At the PBEsol ΔSCF on r²SCAN+rVV10 geometries level, an F atom (in FN; bonded to N) of reacted NF3 (split into FN (on Ge and Si), F (on Si) and F (on Ge)) on buckled-dimer Si0.5Ge0.5(100)p(2×2) surface without adsorbates (coverage 0.82 per nm²) (remark: not checked against measurements; one random arrangement of the alloy; other products may be lower; less sure, as electrons probably drifted into a level that the hole pulls down) shows a core-level F 1s binding-energy shift (relative to F bonded to N in gaseous NF3) of -5.31 eV.
According to PBEsol ΔSCF on r²SCAN+rVV10 geometries, an F atom (in F4Mo; bonded to Mo; F-Mo 1.86 Å) of reacted MoF6 (split into F4Mo (on Hf and O) and 2 × F (on Hf)) on clean (001)-oriented monoclinic HfO2 surface (coverage 0.95 per nm²) (remark: not checked against measurements; the surface is metastable, as it has a lower form; other products may be lower) has a core-level F 1s binding-energy shift (relative to F bonded to Mo in gaseous MoF6) of -2.42 eV.
According to r²SCAN ΔSCF on r²SCAN+rVV10 geometries, an F atom (in C5HCuF6O2; bonded to C; one of 6 alike) of the adsorbed product of the step O-H* + Cu(hfac)2 → O-Cu(hfac)* + Hhfac on (101)-oriented α-cristobalite SiO2 with a single-silanol surface concentration of 4.9 × 10¹⁴ cm⁻² (coverage 0.61 per nm²) (remark: not checked against measurements; the product may have lower forms) has a core-level F 1s binding-energy shift (relative to F bonded to H in gaseous HF) of -0.09 eV, an initial-state part of the F 1s shift (relative to F bonded to H in gaseous HF) of 2.06 eV and a final-state (screening) part of the F 1s shift (relative to F bonded to H in gaseous HF) of -2.15 eV.
According to r²SCAN ΔSCF on r²SCAN+rVV10 geometries, an F atom (bonded to C; one of 6 alike) of intact adsorbed hexafluorobutadiene on bare (010) surface of NiSi (space group Pnma, b < a and b < c) (coverage 0.89 per nm²) (remark: not checked against measurements; the thin slab distorts; the surface is metastable, as it has a lower form; at best metastable, as a reacted form is lower) has a core-level F 1s binding-energy shift (relative to F bonded to C in gaseous C4F6, a mean over 6 such atoms, after adding the adsorbate-free surface's work function) of -3.53 eV, an initial-state part of the F 1s shift (relative to F bonded to C in gaseous C4F6, a mean over 6 such atoms, after adding the adsorbate-free surface's work function) of -1.05 eV and a final-state (screening) part of the F 1s shift (relative to F bonded to C in gaseous C4F6, a mean over 6 such atoms, after adding the adsorbate-free surface's work function) of -2.48 eV.
According to r²SCAN ΔSCF on r²SCAN+rVV10 geometries, an F atom (bonded to Ge of the surface; F-surface Ge 1.76 Å) of reacted SF4 (split into F2S (on Ge) and 2 × F (on Ge)) on clean (100) surface of germanium with p(2×2) ordering of buckled dimers (coverage 0.78 per nm²) (remark: not checked against measurements; other products may be lower) has a core-level F 1s binding-energy shift (relative to F bonded to S in gaseous SF4, a mean over 4 such atoms) of -5.07 eV, an initial-state part of the F 1s shift (relative to F bonded to S in gaseous SF4, a mean over 4 such atoms) of -2.35 eV and a final-state (screening) part of the F 1s shift (relative to F bonded to S in gaseous SF4, a mean over 4 such atoms) of -2.72 eV.
According to PBEsol ΔSCF on r²SCAN geometries, fluorine at the oxygen position adjacent to fluorine at the oxygen position in cubic Sc2O3 (charge -2, atom: F with 3 Sc at 2.04 to 2.19 Å, 1 F at 2.38 Å and 2 O at 2.59 to 2.64 Å, part of the defect) (remark: such values missed their lab check, which had only other elements) has a core-level F 1s binding-energy shift (relative to F on O's site at charge +1) of -1.29 eV.
According to r²SCAN ΔSCF on r²SCAN+rVV10 geometries, an F atom (bonded to C, and to Mo of the surface) of intact adsorbed CH3F on bare Mo(110) (coverage 0.89 per nm²) (remark: not checked against measurements) has a core-level F 1s binding-energy shift (relative to F bonded to C in gaseous CH3F, after adding the adsorbate-free surface's work function) of -1.32 eV, an initial-state part of the F 1s shift (relative to F bonded to C in gaseous CH3F, after adding the adsorbate-free surface's work function) of 2.04 eV and a final-state (screening) part of the F 1s shift (relative to F bonded to C in gaseous CH3F, after adding the adsorbate-free surface's work function) of -3.36 eV.
At the PBEsol ΔSCF on r²SCAN+rVV10 geometries level, an F atom (in C5HF6O2; bonded to C; F-C 1.34 Å; one of 3 alike) of reacted hexafluoroacetylacetone (enol) (split into C5HF6O2 (on Ga and N) and H (on N)) on bare GaN(10-10) (coverage 1.01 per nm²) (remark: not checked against measurements; other products may be lower) shows a core-level F 1s binding-energy shift (relative to F bonded to C in gaseous Hhfac, F-C 1.35 Å) of -1.94 eV.
At the r²SCAN ΔSCF on r²SCAN+rVV10 geometries level, an F atom (in F5Mo; bonded to Mo; F-Mo 1.85 Å; one of 2 alike) of reacted MoF6 (split into F5Mo (on O and W) and F (on W)) on W(110), with half a layer of O in threefold hollows (2×1) (coverage 0.88 per nm²) (remark: not checked against measurements; other products may be lower) shows a core-level F 1s binding-energy shift (relative to F bonded to Mo in gaseous MoF6, after adding the adsorbate-free surface's work function) of -4.38 eV, an initial-state part of the F 1s shift (relative to F bonded to Mo in gaseous MoF6, after adding the adsorbate-free surface's work function) of -1.45 eV and a final-state (screening) part of the F 1s shift (relative to F bonded to Mo in gaseous MoF6, after adding the adsorbate-free surface's work function) of -2.93 eV.
At the RPBE ΔSCF on r²SCAN+rVV10 geometries level, an F atom (bonded to C; one of 3 alike) of intact adsorbed CF3I on bare Cu(111) (coverage 1.14 per nm²) (remark: not checked against measurements; a charge-transfer final state, so the main line may lie higher) shows a core-level F 1s binding-energy shift (relative to F bonded to C in gaseous CF3I, after adding the adsorbate-free surface's work function) of -2.25 eV.
According to PBEsol ΔSCF on r²SCAN+rVV10 geometries, an F atom (in F3S, which has no bond to the surface; bonded to S; F-S 1.57 Å; one of 2 alike) of reacted SF6 (split into F3S (with no bond to the surface), F (on In), F (on As) and F (on Ga)) on clean In0.5Ga0.5As(110) surface (coverage 0.69 per nm²) (remark: not checked against measurements; the alloy is an ordered stand-in; other products may be lower; less sure, as electrons probably drifted into a level that the hole pulls down; a charge-transfer final state, so the main line may lie higher) has a core-level F 1s binding-energy shift (relative to F bonded to S in gaseous SF6) of -2.11 eV.
At the r²SCAN ΔSCF on r²SCAN+rVV10 geometries level, an F atom (in CF; bonded to C) of reacted CF2 (split into CHFO (with OH from the slab, on Zr) and F (on Zr)) on hydroxylated monoclinic ZrO2(-111), with 4.5 bridging OH per nm² (coverage 0.75 per nm²) (remark: not checked against measurements; other products may be lower; less sure, as electrons probably drifted into a level that the hole pulls down) shows a core-level F 1s binding-energy shift (relative to F bonded to C in gaseous CF2) of -2.07 eV and a final-state (screening) part of the F 1s shift (relative to F bonded to C in gaseous CF2) of -2.08 eV.